Computed values

Compound; Symmetry; Case; Functional; Result
C1 Ge1 Si3; Imm2, No. 44; -; PET-OMat-S (machine-learned potential); Debye characteristic temperature from elastic data 603.8 K
Pb1 Ti3; Pm-3m, No. 221; -; EAM (force field); volume 21.8 Å³/atom
MgCu2SiSSe3; Cm; Cm order with 67% unlike pairs; evGW0@r²SCAN; calculated E_gap 1.96 eV
Mg3 Se5 Te1 Zn3; P3m1, No. 156; -; HSE06; formation energy per atom -1.08 eV/atom